| Crystal | Space group | Case | Functional | Remark | Result |
|---|---|---|---|---|---|
| α-Al₂O₃ | R3̄c | Ca substitutional on Al paired with a Si substitutional on Al, charge +1, spin 1/2, about C1 symmetry, nucleus: Al with 6 O at 1.80 to 2.18 Å, 2.18 Å from the atom with the most spin | HSE06 | the isotropic part lacks core polarization | aluminum-27 A-tensor principal value closest to zero -22.5 MHz; intermediate-magnitude principal component of A(²⁷Al) -23.6 MHz; largest-magnitude principal value of the ²⁷Al hyperfine tensor -24.2 MHz |
| a-HfO₂ with F (reconstructed) | - | recoil ejection of F from the surface, PKA: F with 2 F–Hf bonds to the surface, depth from topmost atom: 1.66 Å, E_PKA = 10.02 eV, direction: outward normal, cell: 1.19 nm², temperature: 0 K, one trajectory | r²SCAN molecular dynamics | a learned potential made the glass | E⊥(F) at t = 5.45 fs 8.84 eV; E⊥(F) at t = 11.47 fs 6.64 eV; E⊥(F) at t = 17.28 fs 4.93 eV; E⊥(F) at t = 25.46 fs 3.54 eV; E⊥(F) at t = 34.97 fs 2.67 eV; E⊥(F) at t = 43.86 fs 2.22 eV |
| N diffusion along the Σ7 (21-30)[0001] symmetric tilt grain boundary in hcp Ru | - | - | RPBE | the same calculation in r2SCAN missed its lab check | [0001] diffusion activation energy, migration plus any defect formation 0.50 eV; [45̄10] diffusion activation energy, migration plus any defect formation 1.67 eV; activation energy in the easiest direction minus the bulk value -0.38 eV; activation energy of the triple product sδD_gb minus that of bulk diffusion (easiest direction) -1.96 eV |
| an O vacancy with added S near the interface of amorphous SiO2 on amorphous InGaZnO4 | - | 1.3 Å into the amorphous InGaZnO4 from interface 1 | HISS | one site in one model; the passivant doesn't stay bonded at the defect; includes a wider rearrangement of the stack; an unsure charge correction; its depth differs with its charge; the same calculation in HSE06 missed its lab check | E(+6/0) − EV, with EV of amorphous InGaZnO₄ 2.53 eV |
| interstitial hydrogen near the interface between HfSiO₄ and Si(001) | - | 0.2 Å into the amorphous HfSiO4 from interface 1, the upper (001) face of Si against HfSiO4, bonded to 1 Hf + 1 Si at charge +1, bonded to 1 Si at charge -1 | HSE06 | one site in one model; one charge is only metastable; includes a wider rearrangement of the stack; its rebonding leaves an atom further out short of a bond; not converged with the cell's size; this method missed its lab check; includes rebonding | charge transition level above the Si VBM for 0 → +1, at the fixed geometry of the initial charge state 0.00 eV; Franck-Condon shift in the final state of the 0 → +1 charge transition 2.06 eV; ΔQ between the relaxed geometries of charge states +1 and 0 16.3 amu^½ Å |
| 4H-SiC | P63mc | Al on Si's site next to Al on Si's site, on the hexagonal site of Si and the hexagonal site of Si, net spin 1 μB at charge -1 and 0 μB at charge -2 | HSE06 | the pair isn't bound at some charges; from an extrapolated curve; such barriers missed their lab check, and real ones can be far lower | Eb,p (classical, CC diagram, q = -2 before capture) 0.38 eV |
| tetragonal SrTiO₃(001) (TiO₂ termination), clean at the outset, carrying 9.9 adsorbed HCl per nm² | - | A = 1.21 nm² per surface cell | r²SCAN+rVV10 | a rebuilt layer, which a real surface needn't reach | ⟨q_Bader⟩ before modification, surface O sites taking up 1 added H -1.26 e; mean net atomic charge (Bader) after modification, surface O with 1 added H neighbors -1.29 e; mean length of the intact back bonds to Sr, Ti before the modification (surface O bonded to 1 H of the added atoms) 2.277 Å; mean length of the intact back bonds to Sr, Ti after the modification (surface O bonded to 1 H of the added atoms) 2.476 Å |
| non-crystalline InGaZnO₄ formed by cooling at 3 kelvin per picosecond | - | O atom (bonded to 3 In and 1 Ga; 3.85 Å from the defect) at an O vacancy holding one H (charge -1; as H on metal; the missing O was bonded to 1 In, 1 Ga and 1 Zn; nearest metals Zn at 1.7 Å, In at 2.0 Å, Ga at 2.6 Å, Ga at 3.4 Å and Ga at 3.6 Å) | HSE06 on r²SCAN geometries | such values missed their lab check; a learned potential made the glass; metals trap two of the electrons, and in HSE06 such forms are almost never as stable as charge +1 | ¹⁷O quadrupole coupling constant (C_Q) 2.01 MHz |
| interstitial O near the interface of amorphous HfO2 on amorphous Al2O3 | - | 1.8 Å into the amorphous HfO2 from interface 1, bonded to 2 Al + 1 O at charge +2, bonded to 4 Al at charge -2 | HISS | one site in one model; a metastable level in HSE06; the defect moves or rebonds away from this site; not converged with the cell's size; its depth differs with its charge; the same calculation in HSE06 missed its lab check | E(0/-1) − EV, with EV of amorphous HfO₂ 3.15 eV |
| In4AsP3 | P-43m | interstitial Ni, an ordered alloy | DD-RSH-CAM | a lower state may be missing; this method missed its lab check on levels | zero-phonon energy for hole capture at a centre of charge +1 0.69 eV |
| amorphous In-Ga-Zn oxide (In:Ga:Zn = 1:4:1) | - | Ga atom (bonded to 4 O; 3.73 Å from the defect) at an O vacancy (charge +2; the missing O was bonded to 2 Ga and 1 Zn; nearest metals Ga at 2.0 Å, Ga at 2.3 Å, Ga at 2.6 Å, Zn at 2.7 Å and In at 3.4 Å) | LAK on r²SCAN geometries | such values missed their lab check; a learned potential made the glass; includes a lasting rearrangement of the glass | C_Q(⁷¹Ga) 11.3 MHz |
| W₂N (tungsten nitride) | I4₁/amd | interstitial Ni | optB86b-vdW on r²SCAN geometries | not checked against measurements; the host's order may not be its lowest; a lower, disordered structure isn't counted | solution energy of Ni relative to bulk Ni 2.84 eV |
| rhombohedral AlLaO₃ | R3̄c | missing O atom paired with a missing O atom, charge 0, atom: O with 2 Al at 1.89 to 1.92 Å and 4 La at 2.57 to 2.79 Å, 2.7 Å from the defect | PBEsol ΔSCF on r²SCAN geometries | such values missed their lab check | O 1s XPS chemical shift relative to the defect-free host 0.04 eV |
| HfO₄Si | I4₁/amd | Fe substitutional on Hf, charge -1, spin 5/2, about D2d symmetry, nucleus: Fe with 8 O at 2.07 to 2.32 Å, part of the defect and with the most spin | r²SCAN on HSE06 geometries | transition-metal guests' couplings missed their lab check; the orbital term is left out, and may be large | ⁵⁷Fe Fermi contact coupling -17.9 MHz; axial component T of the ⁵⁷Fe hyperfine tensor (A∥ = a_iso + 2T) -0.20 MHz |
| R3m InGaZnO₄ with 11.1% of the In atoms replaced by Ce (1.4×10²¹ cm⁻³) | - | layered Ga/Zn ordering, periodically repeated neutral impurities, r2SCAN lattice of the pure host crystal, spin-orbit coupling not included | r2SCAN | not checked against measurements; dopant states pin the Fermi level, so the carrier count is an estimate | Ce-projected weight of the conduction-band edge 0.4 %; conduction band edge spin splitting (minority minus majority) 0.002 eV |
| hydrogen-covered silicon (001) 2×1 surface | - | reaction SiCl4(g) + H* → SiCl3* + HCl(g) (exchange with a surface group; the two bonds swap partners) at a surface Si atom, lateral cell area of 2.36 nm² | r²SCAN+rVV10 | - | Si-Si bond length of the newly formed bond in the product 2.32 angstrom |
| a-Ga-Zn-O (cation ratio Ga:Zn = 2:1) | - | O atom (of a hydroxyl; neighbours Ga at 1.93 Å (which has 5 O), Zn at 2.18 Å (5 O), Zn at 2.24 Å (5 O); H at 0.971 Å; 0.97 Å from the defect) at interstitial H (charge +1; as a hydroxyl; nearest metals Ga at 2.3 Å, Zn at 2.6 Å, Zn at 2.6 Å, Ga at 3.0 Å and Zn at 3.3 Å) | r2SCAN | not checked against measurements; a learned potential made the glass; without the cell's charged background, about 0.2 eV higher per unit of positive charge; with the core hole its sign may differ | initial-state chemical shift of the O 1s binding energy from its mean in the defect-free film 1.17 eV; initial-state ΔBE(O 1s) vs. the same atom without the defect 1.41 eV |
| *Al(C₂H₅)₃ → *Al(C₂H₅)₂ + *C₂H₅ on RhAl(110) (Al/Rh-terminated, Rh precoverage 15.8 nm⁻²) | - | lateral cell area: 1.01 nm² | harmonic transition-state theory on optB88-vdW//rev-vdW-DF2 | the same calculation in rev-vdW-DF2 missed its lab check on clean surfaces' barriers; an adsorbed state may be short-lived; it may split as it lands; may be too fast, as any rise to the separated fragments isn't counted | log₁₀ of the forward rate constant kf (s⁻¹) at 200 °C 11.9; log₁₀ of the forward rate constant kf (s⁻¹) at 300 °C 12.1; log₁₀ of the forward rate constant kf (s⁻¹) at 400 °C 12.2 |
| interstitial H near the pseudomorphic In₀.₅Ga₀.₅As/InP(001) interface | - | 3.1 Å from interface 1 on the In₀.₅Ga₀.₅As side, binds 1 As when charged +1 and 1 Ga when charged -1 | r2SCAN | one site in one model; the same calculation in HSE06 missed its lab check | effective correlation energy U for defect charge q = 0 -0.61 eV |
| Zr | P6₃/mmc | Beᵢ diffusion | r2SCAN | not checked against measurements; activation energies built on it missed their lab check | 3D migration barrier 0.71 eV |
| HfZrO₄ (hafnium zirconium oxide) | Pc | Mg substitutional on Hf paired with a W substitutional on Hf, polar orthorhombic phase, Hf and Zr in alternate (001) planes, charge +1, spin 1/2, about C1 symmetry, nucleus: Mg with 6 O at 2.03 to 2.38 Å, part of the defect, 2.1 Å from the atom with the most spin | HSE06 | the isotropic part lacks core polarization | ²⁵Mg Fermi contact term a_iso 2.88 MHz; b(²⁵Mg) = (A∥ − a)/2 -0.25 MHz |
| IrAl | Pm-3m | Sc on Al's site | PBEsol on r²SCAN geometries | not checked against measurements | Sc impurity formation energy, referenced to bulk Sc and bulk Al -0.24 eV |
| (101) face of alpha-cristobalite (SiO₂) bearing 4.9 OCH₃ groups per square nanometer | - | O atom (in HO2; bonded to H and O; donating an H bond to O) of reacted O2 (turned into HO2 (with H from the slab, on C)), surface concentration Γ = 0.61 nm⁻² | r²SCAN ΔSCF on r²SCAN+rVV10 geometries | not checked against measurements; other products may be lower; less sure, as electrons probably drifted into a level that the hole pulls down | O 1s chemical shift referenced to the oxygen atom bonded to 2 H in the free H₂O molecule -1.70 eV; screening term in ΔEB(O 1s) relative to O bound to 2 H in H₂O(g) -2.55 eV |
| the reaction HCOOH* → CHOH* + O* on Mo(321) precovered with 6.3 Br per nm² | - | 1.11 nm² cell | rev-vdW-DF2 | this method missed its lab check on clean surfaces' barriers | forward barrier Ea,fwd, referenced to the adsorbed reactant 0.36 eV; Ea of the reverse step, with the products adsorbed apart as the reference 1.60 eV; change in apparent activation energy relative to the clean surface, both measured from the gas phase 0.82 eV |